Simulation summary

Within Boltzmann equation in r2SCAN, with Ag's mass set to 63.5, Ag$_{2}$ZnGeSeS$_{3}$ (Cm, #8) (temperature: 300, mass of: Ag, mass: 63.5) is found to have a Tr(κ$_{ph}$)/3 at room temperature from the phonon Boltzmann equation at the r2SCAN level, with one atomic species assigned a different mass of 1.02 W m⁻¹ K⁻¹, a maximum directional κ$_{L}$ at room temperature from the r2SCAN phonon Boltzmann transport equation with one element's mass modified of 1.10 W m⁻¹ K⁻¹, a κ$_{lat}$ along the lowest-conductivity axis (T = 300 K, BTE, r²SCAN, mass of one atomic species changed) of 0.86 W m⁻¹ K⁻¹, a κ$_{lat}$ anisotropy ratio (max/min) at room temperature from the r2SCAN phonon BTE with mass substitution on a single element of 1.28, an orientationally averaged lattice thermal conductivity κ$_{l}$ at room temperature with monoisotopic elements and mass substitution on one species (Peierls–Boltzmann equation, r2SCAN) of 1.02 W m⁻¹ K⁻¹ and an average frequency-normalised phonon broadening at room temperature from Boltzmann transport in r2SCAN with a modified mass for one element of 6.80 %.
Na2GeS3 (P-1) was studied in AMSET (on r2SCAN's bands), where its electron mobility (μ$_{e}$) in the PD equals 3.2 cm² V⁻¹ s⁻¹ and its hole mobility in the photodiode equals 0.8 cm² V⁻¹ s⁻¹.
HgFe$_{2}$O$_{4}$ (Fd$\bar{3}$m, #227) was studied in Boltzmann equation in r2SCAN+U, where its mean relative phonon linewidth at room temperature (r2SCAN+U) equals 3.5 %.
Within Meep, on r2SCAN with the gap of HSE06, ScIrO$_{4}$ (P2$_{1}$/c, #14) is found to have a polarization extinction ratio (PER) of the wire grid at 248 nm of 15.8 dB and a 248 nm transmittance as a wire-grid polarizer of 52 %.